Simulation summary

Crystal; Case; Method; Remark; Result
reaction Al(C2H5)2(EtCp)* → Al(C2H5)2* + (EtCp)* on Al/Ni-terminated NiAl(110); -; harmonic transition-state theory on optB88-vdW//rev-vdW-DF2; "the same calculation in rev-vdW-DF2 missed its lab check on barriers; a bond is so stretched that an adsorbate may be little more than its pieces; only an estimate, as no saddle converged"; "log10(kf/s⁻¹) at 200 °C 9.7; log10(kf/s⁻¹) at 300 °C 10.3; log10(kf/s⁻¹) at 400 °C 10.7"
F atom transfer from adsorbed SiHF3 to the Si-terminated NbSi2(10-12) surface, leaving SiHF2*; -; harmonic transition-state theory on r2SCAN+rVV10//rev-vdW-DF2; the same calculation in rev-vdW-DF2 missed its lab check on barriers; "log10(kf/s⁻¹) at 200 °C 9.0; log10(kf/s⁻¹) at 300 °C 9.4; log10(kf/s⁻¹) at 400 °C 9.8; 300 °C reverse rate constant per site at unit coverages, log10(k/s⁻¹) 8.0; log10 of the reactive sticking probability at 300 °C -3.7"
fluorine-assisted abstraction NH3* + F* → NH2* + HF* on Ir(111) precovered with 13.6 F per nm²; 1.03 nm² cell; harmonic transition-state theory on rev-vdW-DF2; "this method missed its lab check on clean surfaces' barriers; only an estimate, as no saddle converged; may be too fast, as any rise to the separated fragments isn't counted"; "log₁₀(k1/s⁻¹), forward step, per site with θ = 1 for each adsorbed reactant, T = 200 °C 1.4; log₁₀(k1/s⁻¹), forward step, per site with θ = 1 for each adsorbed reactant, T = 300 °C 3.5; log₁₀(k1/s⁻¹), forward step, per site with θ = 1 for each adsorbed reactant, T = 400 °C 5.0"
the reaction CCN* → CN* + C* on Si-terminated CoSi2(111); -; harmonic transition-state theory on optB88-vdW//rev-vdW-DF2; the same calculation in rev-vdW-DF2 missed its lab check on barriers; "log10(kf/s⁻¹) at 200 °C -0.5; log10(kf/s⁻¹) at 300 °C 1.8; log10(kf/s⁻¹) at 400 °C 3.5"